DFT results

Compound & Space group & Functional & Volume [Å³ per atom] \\
\hline
ZnAgLaAs$_{2}$ & P3m1 & DFT-PBE & 23 \\
Bi$_{6}$S$_{2}$Se$_{3}$Te$_{4}$ & Cm & PBE+D3(BJ) & 30 \\